Task: estimate the r2SCAN result for Zr4WC5 (C2/m).
Answer: calculated density 8.17 g cm⁻³, energy relative to the most stable decomposition products 47 meV per atom, cohesive energy Ec 7.67 eV per atom and N(EF) 0.25 per eV per atom

Q: What does r2SCAN+D4 give for Sc3Ta2S10 (C2/m)?
A: The calculated Eg (direct) is 1.45 eV.

Q: What does r2SCAN give for BaZr2Si8N14 (P3m1)?
A: The bulk modulus is 212 GPa.

Task: estimate the r2SCAN result for the (110) NbFe2Ni8Ga5 surface (P4/mmm) (remark: on the NbNi4Ga3 side of (110), with the saddle 0.47 eV below the gas).
Answer: activation barrier Ea for dissociative adsorption of NH3(g) calculated with the r2SCAN functional 0.00 eV

Task: estimate the band alignment in G0W0 (on r2SCAN's bands) result for a (101) slab of beryllium hydrogen carbonate (Be(HCO3)2) (C2221).
Answer: IP (G0W0, most stable surface) 10.47 eV and one-shot GW electron affinity at the most stable facet 0.15 eV

Task: estimate the r2SCAN+rVV10 result for TiNb2S6 (P-3m1).
Answer: largest atomic magnetic moment 0.42 μB, saturation magnetization 0.00 T, absolute DOS spin polarization at EF 0.00 % and lowest energy among non-FM spin configurations, referenced to FM -7 meV per magnetic atom

Q: What does r2SCAN give for the (100) Sr2Pa3Hf5N10 surface (C2/m)?
A: The E_surf is 0.73 J/m2.

Q: What does r2SCAN give for Sr6Mn2TiGe3O18 (Pmmm)?
A: The volume per atom is 11.1 Å3/atom.

Task: estimate the r2SCAN result for Ta28O33 (Cmmm).
Answer: volume per atom 12.6 Å3/atom

Task: estimate the r2SCAN result for Ca4Bi6O13 (Amm2).
Answer: self-trapped hole level depth 1.22 eV and energy gain upon hole self-trapping 0.39 eV

Task: estimate the r2SCAN result for Ir9HgSn8Bi2 (R-3m).
Answer: enthalpy of formation -0.18 eV per atom

Q: What does r2SCAN+rVV10 give for Rh2Se3 (R-3)?
A: The magnetic moment per atom is 0.00 μB per atom.